First-principles data

rev-vdW-DF2 gives Ir substituting for Te in alpha-TeO2 (P41212) (1 in 8) (remark: doubtful: it includes the strain energy of another functional's geometry) a substitutional energy of 2.7 eV.
r2SCAN+D3(BJ)+SOC predicts that the Bi_Te defect (next to 2 Cd and 2 Hg) in triclinic Cd5Hg3Se6Te2 (No. 1) (1 in 4) (remark: doubtful: it includes the strain energy of another functional's geometry) has a substitutional energy of 1.6 eV.